{"formula": "C15 CaPd2", "sg": "Fd-3m", "case": "Cd substituting for Pd, 1 in 16", "xc": "MACE-MPA-0 (machine-learned potential)", "substitution energy [eV]": 0.07}
{"formula": "C15 NbCr₂", "case": "W substitutional on Nb, substituted fraction x = 1/8", "xc": "DFT-PBEsol", "substitution energy [eV]": 0.38}
{"formula": "LiSrSb", "sg": "Pnma", "case": "Se substitutional on Sb, substituted fraction x = 1/8", "xc": "DFT (LDA)", "substitution energy [eV]": -0.48}
{"formula": "SnGeO₄", "sg": "Pc", "case": "Al substitutional on Ge, substituted fraction x = 1/4", "xc": "PBE+D3(BJ)", "remark": "doubtful: it includes the strain energy of another functional's geometry", "substitution energy [eV]": -0.75}
{"formula": "orthorhombic PtSi", "case": "Zn substitutional on Pt, substituted fraction x = 1/16", "xc": "PET-OMat-S (machine-learned potential)", "substitution energy [eV]": 2.09}
{"formula": "Z phase (NbCrN)", "case": "Mo substitutional on Cr, substituted fraction x = 1/8", "xc": "DFT-r2SCAN", "substitution energy [eV]": -0.16}
{"formula": "HfNbN₂", "sg": "P6̄m2", "case": "O substitutional on N, substituted fraction x = 1/18", "xc": "SevenNet-0 (machine-learned potential)", "substitution energy [eV]": -0.72}
{"formula": "MnCl₂", "sg": "C2/m", "case": "O substitutional on Cl, substituted fraction x = 1/24", "xc": "DFT (LDA)", "remark": "doubtful: it includes the strain energy of another functional's geometry", "substitution energy [eV]": -0.31}
{"formula": "Co₃PdSi₄", "sg": "R3", "case": "Ru substitutional on Co, substituted fraction x = 1/12", "xc": "DFT-PBEsol", "substitution energy [eV]": -0.25}
{"formula": "ScIn₂AlO₆", "sg": "R3", "case": "Cd substitutional on Al, substituted fraction x = 1/4", "xc": "MACE-MPA-0 (machine-learned potential)", "substitution energy [eV]": 5.94}
{"formula": "Mo2S3Te", "sg": "P3m1", "case": "Se substituting for Te, 1 in 4", "xc": "DFT (LDA)", "remark": "doubtful: it includes the strain energy of another functional's geometry", "substitution energy [eV]": -0.95}
{"formula": "BaZrAg₂Sb₄", "sg": "P4mm", "case": "W substitutional on Zr, substituted fraction x = 1/4", "xc": "PET-MAD-S 1.6 (machine-learned potential)", "substitution energy [eV]": 4.89}
{"formula": "dhcp Al", "case": "substitutional Pb dopant (site 1 of 2), (0001)-oriented, in-plane biaxial strain of +2%, 1 of 36 sites doped", "xc": "DFT-PBE", "remark": "doubtful: it includes the strain energy of another functional's geometry", "substitution energy [eV]": 1.51}
{"formula": "PtPdGeSi", "sg": "P2₁/m", "case": "Sb substitutional on Ge, substituted fraction x = 1/8", "xc": "PET-OMAD-S (machine-learned potential)", "substitution energy [eV]": 0.67}
{"formula": "BiVS₄", "sg": "P6̄m2", "case": "Pb substitutional on Bi, substituted fraction x = 1/4", "xc": "PBE+D3(BJ)", "substitution energy [eV]": 0.29}
{"formula": "Rb4Au7Sn2", "sg": "R-3m", "case": "Ba substituting for Rb (17-fold site), 1 in 8", "xc": "PET-MAD-S 1.6 (machine-learned potential)", "substitution energy [eV]": -0.82}